CsHSe in P2_1/m, monoclinic by LDA -> calculated smallest direct gap 2.357 eV